Computed values

ScPd6Sn [P4/mmm]
functional: r2SCAN
ΔEf: -0.68 eV per atom

Nb4GaGeC2 [P-6m2]
functional: r2SCAN
ΔEf: -0.59 eV per atom

SrAgAsO4 [P21]
functional: HSE06
ΔEf: -1.72 eV per atom

ZrB [Cmcm]
functional: PBEsol
ΔEf: -0.73 eV per atom

Ti4BN2 [C2/m]
functional: r2SCAN
ΔEf: -1.36 eV per atom

defect chalcopyrite zinc selenogallate [I-4]
functional: r²SCAN+rVV10
ΔEf: -0.76 eV per atom

SrCaSi [Pnma], NM calculation
functional: r2SCAN
ΔEf: -0.55 eV per atom

SrTiGeO5 [P21/c]
functional: HSE06
ΔEf: -2.72 eV per atom

CuCSO3F3 [R-3]
functional: r²SCAN+rVV10
ΔEf: -1.32 eV per atom

Ti3MoB4 [Pm]
functional: r2SCAN
ΔEf: -0.89 eV per atom

Zr3VFe8 [R3m]
functional: r2SCAN
ΔEf: -0.14 eV per atom

LaScSb [I4/mmm]
functional: r2SCAN
ΔEf: -1.04 eV per atom

Mg5Ta3N8 [C2/m]
functional: r2SCAN
ΔEf: -1.30 eV per atom

Cu8HfSn3S12 [P1]
functional: B3LYP
ΔEf: -0.59 eV per atom

Cu2GaS3 [Cc]
functional: r2SCAN
ΔEf: -0.58 eV per atom

KLiTe [P4/nmm]
functional: r²SCAN+rVV10
ΔEf: -1.26 eV per atom

Y24Cu7CrO48 [P-1]
functional: r²SCAN+U
ΔEf: -3.16 eV per atom

Pd6Si [C2/c], NM calculation
functional: r2SCAN
ΔEf: -0.33 eV per atom

Ta2PdS6 [C2/m]
functional: rev-vdW-DF2
ΔEf: -0.92 eV per atom

Cr2Rh2N [R-3m]
functional: r²SCAN+rVV10
ΔEf: -0.33 eV per atom

Li8TaNb7O24 [R3]
functional: r2SCAN
ΔEf: -2.81 eV per atom

SrGa2O4 (strontium gallate) [Pnma]
functional: r2SCAN
ΔEf: -2.35 eV per atom

BaHfF6 (barium hexafluorohafnate) [Cmme]
functional: r2SCAN
ΔEf: -4.18 eV per atom

Zr8O8TeSe7 [R3]
functional: r²SCANh
ΔEf: -2.60 eV per atom